Calculated properties

Crystal, Case, Theory, Nearest surface Ru distance from adsorbate N [angstrom], Intra-adsorbate C–N bond length [angstrom], N–N bond length in the adsorbate [angstrom]
(CH3)2NNH2/Ru(0001) precovered with dmpd at a density of 1.3 nm⁻², "1.59 nm² cell, dmpd: 2,4-dimethylpentadienyl", rev-vdW-DF2, 2.20, 1.48, 1.48